Compound & Space group & Case & Method & Remark & Result \\
\hline
gaseous WOCl4(py) & - & name: tetrachlorooxo(pyridine)tungsten & ωB97M-V without VV10//ωB97X-D3(BJ) & not checked against measurements & mean static electronic polarisability 25.0 Å^3 \\
amorphous InGaO_x (In/Ga = 1/2) & - & In atom (bonded to 6 O at 2.09 to 2.62 Å), defect-free, quenched sample 3 & LAK on r²SCAN geometries & such values missed their lab check, which had only other elements; a learned potential made the glass & ¹¹⁵In quadrupolar coupling constant C_Q 268 MHz \\
hydroxyl-terminated α-Al₂O₃(0001) (15.3 μ-OH/nm²) & - & band of the bend of OH bonded to two Al (mixed with the bend of OH bonded to two Al and Hf; the 2nd highest in wavenumber of 3 such; 5 modes per cell) at the reacting site before the step O-H* + (O)2HfCl2* → (O)3HfCl* + HCl (earlier: HfCl4 binds at O-H and loses Cl as HCl, then the grafted group loses Cl as HCl to another O-H), 1.4 nm² cell & GGA-PBEsol & such values missed their lab check in r2SCAN+rVV10 & intensity-weighted mean harmonic frequency 883 cm⁻¹ \\
rock salt MgO & - & N-for-O substitution complexed with a Li-for-Mg substitution, charge +1, spin 1/2, about C1 symmetry, nucleus: O with 6 Mg at 2.09 to 2.14 Å, 2.79 Å from the atom with the most spin & HSE & this charge is never the stable one & oxygen-17 hyperfine interaction tensor eigenvalue closest to zero 1.42 MHz; intermediate-magnitude principal value of the ¹⁷O hyperfine tensor 1.57 MHz; largest-magnitude principal value of the ¹⁷O hyperfine tensor -5.76 MHz; core contribution to the ¹⁷O Fermi contact term 1.75 MHz \\
amorphous InZnO_x (In/Zn = 5/1) & - & In atom (bonded to 5 O; to 4 O without the defect; 2.65 Å from the defect) at interstitial H (charge +1; as a hydroxyl; nearest metals Zn at 2.4 Å, In at 2.7 Å, In at 2.8 Å, In at 3.0 Å and In at 3.5 Å) & LAK on r²SCAN geometries & such values missed their lab check, which had only other elements; a learned potential made the glass & ¹¹⁵In quadrupolar coupling constant C_Q -215 MHz \\
a-Ga₂O₃ & - & O atom (bonded to 3 Ga; 3.82 Å from the defect) at interstitial H (charge +1; as a hydroxyl; nearest metals Ga at 2.4 Å, Ga at 2.5 Å, Ga at 3.0 Å, Ga at 3.1 Å and Ga at 3.2 Å) & r²SCAN & not checked against measurements; a learned potential made the glass; without the cell's charged background, about 0.2 eV higher per unit of positive charge; with the core hole its sign may differ & O 1s BE shift (initial state only) vs. mean O BE of the defect-free film 0.49 eV; initial-state ΔBE(O 1s) vs. the same atom without the defect -0.03 eV \\
MoSi₂ & #139 & bound O–vacancy pair, with the vacancy on the Si site,, O next to 2 Si and 1 Mo, including the vacancy's formation, O taken from O2 gas, removed Si referred to the pure element & r²SCAN+rVV10 on rescaled r²SCAN geometries & not checked against measurements; vacancy energies converge slowly with the cell's size in this crystal & energy of solution ΔE_sol (ZPE not included) 1.46 eV; ZPE-corrected solution energy (ZPE from r2SCAN) 1.48 eV \\
anion-doped polar o-HfO₂ with 3.12% of the anion sites occupied by N and 1.56% of the O sites vacant as charge compensation & - & (001) film at -2% biaxial strain, Hf32O61N2 cell & r²SCAN+rVV10 & not checked against measurements & a 5.123 Å; cell parameter b 4.919 Å; c-axis lattice parameter 5.130 Å \\
initially bare Ag(111), after adsorbing 13.9 S per nm² & - & removal of one surface atom as Ag(g), 0.86 nm² cell & r²SCAN+rVV10 & not checked against measurements; a rebuilt layer, which a real surface needn't reach; an upper bound & ΔE_removal at the most favorable site found, with any ligands drawn from the surface 3.14 eV \\
amorphous GaZnO_x (Ga/Zn = 5/1) & - & Ga atom (bonded to 5 O; 3.71 Å from the defect) at an O vacancy (charge +2; the missing O was bonded to 3 Ga; nearest metals Ga at 1.5 Å, Ga at 2.0 Å, Ga at 2.8 Å, Ga at 3.0 Å and Ga at 3.4 Å) & r²SCAN & such values missed their lab check; a learned potential made the glass & ⁷¹Ga NMR quadrupolar coupling parameter C_Q 19.3 MHz; electric field gradient asymmetry parameter 0.55 \\
reaction Ni(PF₃)₄(g) + 1/3 Si₃H₈(g) → NiSi(s) + 4 PF₃(g) + 4/3 H₂(g) & - & - & rev-vdW-DF2 & this method missed its lab check, putting depositions too far uphill & reaction free energy ΔG(T = 200 °C, pi = 1 bar for each gas) -2.40 eV; reaction free energy ΔG(T = 300 °C, pi = 1 bar for each gas) -2.97 eV; reaction free energy ΔG(T = 400 °C, pi = 1 bar for each gas) -3.53 eV \\
adsorbate-free Mo(110) & - & C atom (bonded to O and 2 C, and to Mo of the surface; one of 2 alike) of intact adsorbed 2,2,6,6-tetramethyl-3,5-heptanedione (enol), coverage 0.65 per nm² & RPBE ΔSCF on r²SCAN+rVV10 geometries & its lab check passed, but had no case like this & C 1s binding energy (referenced to the Fermi level, calibrated to one measured line) 285.16 eV \\